Calculated properties

r2SCAN meta-GGA predicts that Rb2AgF5 (#123) has a mh* (ab plane) of 47 mₑ.

r2SCAN meta-GGA predicts that Nb2Pd8Ga (#71) has a worst-axis resistivity scaling figure of merit ρ0 × λ of 72.4 ×10⁻¹⁶ Ω m².